Computed values

Crystal  Space group  Case  Theory  Remark  Result
CoNiGeSi  P4mm  +3% biaxial strain in the (100) plane  PET-OMat-S (machine-learned potential)  -  strain energy per atom 7.647 meV per atom; avg. in-plane stress (+ = tension) 3.405 GPa
Tl2SiBrI5  I4mm, tetragonal  in the Cs2SiBrI5 lattice  MACE-MPA-0 (machine-learned potential)  without LO-TO splitting  ω_max(Γ) 292 cm^-1